DFT results

Calculations on BaMgH₄ (Cmcm) with r2SCAN+rVV10 yield a density of 3.45 g/cm³, an energy above competing phases of 6 meV/atom and a cohesive energy of 2.76 eV/atom.
Calculations on CuSiPS (R3m) with r²SCAN yield a density of 3.63 g/cm³, an energy above competing phases of 19 meV/atom and a cohesive energy of 4.15 eV/atom.
With GGA-PBEsol, we obtain for CaTl₂Pb (I4/mmm) a density of 9.77 g/cm³ and a states at Fermi level of 0.49 per eV per atom.
Calculations on Cs2NaSbSe4 (I-42m) with r2SCAN+rVV10 yield a density of 4.38 g/cm³, an energy above competing phases of 12 meV/atom and a cohesive energy of 3.04 eV/atom.
With r²SCAN, we obtain for Nb2TcBe (Fm-3m) a density of 8.04 g/cm³, an energy above competing phases of 322 meV/atom and a states at Fermi level of 1.21 per eV per atom.
With r²SCAN, we obtain for La2AlSiH3 (Amm2) a density of 4.94 g/cm³, a cohesive energy of 4.01 eV/atom and a states at Fermi level of 0.099 per eV per atom.
Calculations on GaBrCl₂ (C2/m) with rev-vdW-DF2 yield a density of 3.10 g/cm³ and an energy above competing phases of 13 meV/atom.
Calculations on CsHgCl₃ (P4/mmm) with r2SCAN+rVV10 yield a density of 4.94 g/cm³, an energy above competing phases of 18 meV/atom and a cohesive energy of 2.58 eV/atom.